Simulation summary

Within r²SCAN, orthorhombic Zr₂Co₃Ga₄ (No. 69) is found to have a modulus of the gallium nuclear quadrupole coupling e²Qq/h of 24.8 MHz and a frequency of the uppermost Ga NQR line of 13.1 MHz.

monoclinic La₄SnBi₂Se (No. 10) was studied in r2SCAN+rVV10, where its wavelength at the reflectance minimum equals 610 nm and its R at the reflectance dip equals 34 %.

Within r²SCAN, orthorhombic chromium monoboride is found to have an average QTAIM charge of Cr of 0.84 e and an average QTAIM charge of B of -0.84 e.

Within r²SCAN, monoclinic Y₄FeAg (No. 15) is found to have a magnetization M of 0.00 μB/atom.